First-principles data

Compound; Case; Functional; Remark; Result
homogeneous gas-phase protolytic reaction between GeH4 and CH3SH producing GeH3SCH3 and H2; -; r2SCAN-D4//ωB97X-D3(BJ); the same calculation in ωB97M-V missed its lab check on activation energies; enthalpy barrier at 298 K with respect to the free reactants on the singlet potential energy surface 188.1 kJ mol⁻¹
gas-phase protolysis Co(acac)2 + HI → Co(acac)I + Hacac; Hacac: acetylacetone (enol), acac: acetylacetonate; r2SCAN-D4//ωB97X-D3(BJ); "the same calculation in ωB97M-V missed its lab check on activation energies; the saddle lies below the separated products"; 298 K activation enthalpy along the spin-quartet route from the free reactants -15.0 kJ mol⁻¹
the gas-phase oxidative addition MoHCp(CO)2 + CH3OH → MoH2(CH3O)Cp(CO)2; -; r2SCAN-D4//ωB97X-D3(BJ); the same calculation in ωB97M-V missed its lab check on activation energies; enthalpy barrier at 298 K with respect to the free reactants on the singlet potential energy surface -10.9 kJ mol⁻¹
gas-phase oxidative addition CuCp + HCl → CuHCpCl; -; ωB97M-V//ωB97X-D3(BJ); this method missed its lab check on activation energies; enthalpy barrier at 298 K with respect to the free reactants on the triplet potential energy surface 156.1 kJ mol⁻¹
IrF6 + (CH3)2NNH2 → Ir(CH3N(CH3)NH)F5 + HF (protonolysis, gas phase); -; ωB97M-V//ωB97X-D3(BJ); "this method missed its lab check on activation energies; strong spin-orbit coupling is left out"; H(TS) − H(separated reactants) at 298 K on the doublet (S = 1/2) surface -17.8 kJ mol⁻¹
homogeneous gas-phase protolytic reaction between Ta(CH3)3Cl2 and HCOOH producing Ta(HCOO)(CH3)2Cl2 and CH4; -; CCSD(T)//ωB97X-D3(BJ); "the same calculation in ωB97M-V missed its lab check on activation energies; its basis overbinds saddles with such heavy atoms, so the barrier is probably too low"; enthalpy barrier at 298 K with respect to the free reactants on the singlet potential energy surface -0.7 kJ mol⁻¹
the gas-phase reaction Hf(MeCp)2(CH3)2 + Si(OH)2(OSiH3)2 → Hf(OSi(OH)(OSiH3)2)(MeCp)2(CH3) + CH4; "second reactant: a molecular model of a geminal silanol; surface modeled: silica"; ωB97M-V//ωB97X-D3(BJ); not checked against measurements; enthalpy barrier at 298 K with respect to the free reactants on the singlet potential energy surface -0.3 kJ mol⁻¹
gas-phase oxidative addition Ru(tmm)(CO)2 + H2S → RuH(tmm)(SH)(CO)2; tmm: trimethylenemethane; PW6B95-D3(BJ)//ωB97X-D3(BJ); the same calculation in ωB97M-V missed its lab check on activation energies; enthalpy barrier at 298 K with respect to the free reactants on the triplet potential energy surface 126.0 kJ mol⁻¹
the gas-phase oxidative addition CuI + H2O → CuH(OH)I; -; PW6B95-D3(BJ)//ωB97X-D3(BJ); "the same calculation in ωB97M-V missed its lab check on activation energies; part of the path wasn't followed, so the barrier may be higher"; enthalpy barrier at 298 K with respect to the free reactants on the triplet potential energy surface 284.5 kJ mol⁻¹
the gas-phase protolysis Ta(CH3)3Cl2 + CH3SH → Ta(CH3S)(CH3)3Cl + HCl; -; PW6B95-D3(BJ)//ωB97X-D3(BJ); the same calculation in ωB97M-V missed its lab check on activation energies; enthalpy barrier at 298 K with respect to the free reactants on the singlet potential energy surface 72.8 kJ mol⁻¹
homogeneous gas-phase protolytic reaction between Rh(CH2CHCH2)(CO)2 and HBr producing RhBr(CO)2 and CH3CHCH2; -; CCSD(T)//ωB97X-D3(BJ); "the same calculation in ωB97M-V missed its lab check on activation energies; its basis overbinds saddles with such heavy atoms, so the barrier is probably too low"; enthalpy barrier at 298 K with respect to the free reactants on the singlet potential energy surface 41.1 kJ mol⁻¹
oxidative addition of NH3 to Ir(hfac)(CO)2 in the gas phase, giving IrH(hfac)(NH2)(CO)2; hfac: hexafluoroacetylacetonate; PW6B95-D3(BJ)//ωB97X-D3(BJ); the same calculation in ωB97M-V missed its lab check on activation energies; enthalpy barrier at 298 K with respect to the free reactants on the singlet potential energy surface 145.0 kJ mol⁻¹